DFT results

an O dangling bond (backed by one Si) near the interface of SiO2 on the polar faces of 4H-SiC (3.3 Å into the amorphous SiO2 from interface 1, the Si face, (0001), of 4H-SiC against SiO2, total charge +1, reaction: among the atoms of O-H + H on an anion, a step that breaks Si-C, O-H and O-H and forms C-H and O-H) was studied in HSE06 hybrid DFT (remark: one path at one site in one model; an end point may not be fully relaxed; this method missed its lab check), where its initial-state energy relative to the neutral dangling bond, gas-phase H2 and a hole at the 4H-SiC valence-band maximum equals -4.48 eV and its final-state energy referenced to the neutral dangling bond on its own, gaseous H2 and a hole at the valence-band top of 4H-SiC equals -5.42 eV.